| Formula | Symmetry | Case | Theory | Vacuum work function [eV] | measured |
|---|---|---|---|---|---|
| L10 NiPt(201) surface | - | - | r²SCAN | 4.76 | - |
| Fe3NiAl4(113) surface | P4/mmm | - | r²SCAN | 4.40 | - |
| Y2Ni4Ga3 | Cmce | (150) surface, no spin | r²SCAN | 3.65 | - |
| ScIr2Si2(001) surface | I4/mmm | - | r²SCAN | 3.22 | - |
| MoCoGe | F-43m | (110) surface | r²SCAN | 5.00 | - |
| CsCuHfTe3(010) surface | Cmcm | - | r²SCAN+rVV10 | 1.34 | - |
| Li12Al13O26 | R-3 | (11-23) surface | r²SCAN | 6.52 | - |
| NbW3Mo2 | Imma | (001) surface | r²SCAN | 4.62 | - |
| PdPtSb2Se2(100) surface | P21 | - | r²SCAN+rVV10 | 4.98 | - |
| SbTeSe(40-1) surface | C2/m | - | r²SCAN+rVV10 | 5.01 | - |
| CoGe | P-62m | (20-21) surface, no spin | r²SCAN | 4.89 | - |
| Y4BiS2(130) surface | Cmcm | - | r²SCAN+rVV10 | 3.13 | - |
| NiSn2(331) surface | Fm-3m | no spin | r²SCAN | 4.41 | - |
| Th2PO2 | P-3m1 | (01-12) surface | r²SCAN | 1.73 | - |
| HfSi(101) surface | Cmcm | - | GGA-PBEsol | 4.27 | - |
| LiRh5In6(213) surface | Pmmn | - | r²SCAN+rVV10 | 4.56 | - |
| CaPrGe3(111) surface | Cmcm | - | r²SCAN | 3.53 | - |
| HfIrZn | Cmcm | (011) surface | r²SCAN | 3.88 | - |
| PaTaC2 | R-3m | (10-14) surface | r²SCAN | 2.74 | - |
| PrCuAl3(100) surface | I4mm | - | r²SCAN | 4.06 | - |
| LiCdZnTe3(11-22) surface | P-3m1 | - | r²SCAN+rVV10 | 4.68 | - |
| Zr2Se3(131) surface | C2/m | - | r²SCAN | 3.88 | - |
| Mo2P(013) surface | Pnma | - | r²SCAN | 4.60 | - |
| UN(01-15) surface | R-3m | - | r²SCAN+rVV10 | 2.64 | UN (Fm-3m): work function = 3.1 eV (thermionic emission) |
| LaCoGe2(131) surface | Cmcm | - | r²SCAN | 3.68 | - |
| Sc2Ta3Ge4(101) surface | Pnma | - | r²SCAN | 3.95 | - |
| LaRu2ZnP(112) surface | P4/nmm | - | r²SCAN | 3.95 | - |
| Ag2Te2S | C2/m | (310) surface | r²SCAN+rVV10 | 5.04 | - |
| TiTa6Fe6(20-25) surface | R-3m | - | r²SCAN | 4.21 | - |
| Zr6In2C | Fm-3m | (101) surface | r²SCAN | 4.04 | - |
| BaMn4O8(121) surface | I4/m | - | r²SCAN | 4.24 | - |
| TiPt5Si(001) surface | P4/mmm | - | r²SCAN | 5.26 | - |